Simulation summary

crystal	space group	system	functional	result
Ga<sub>3</sub>Al<sub>2</sub>N<sub>2</sub>Sb<sub>3</sub>	Cm	(010) surface, 3.8 Å thick film	vdW-DF3-opt2	electron affinity χ 3.75 eV
ZnPSeS2	-	sheet	hybrid DFT (HSE06)	electron affinity χ 3.51 eV
SrCoSeO6	P312	-	hybrid DFT (HSE06)	highest spin moment of any atom 0.525 Bohr magnetons
K<sub>2</sub>CaSn<sub>2</sub>S<sub>4</sub> (potassium calcium tin sulfide)	C2/m	-	DFT (PBEsol)	theoretical bandgap energy 1.08 eV